Calculated properties

According to DFT-LDA, orthorhombic Ca2NiZn2 [Immm] has a calculated band gap of 0.00 eV.
According to DFT (PBEsol), Ge3Si4C3 [Cm] (+1.5% biaxial strain in the (100) plane, other dimensions held) has a calculated band gap of 0.00 eV.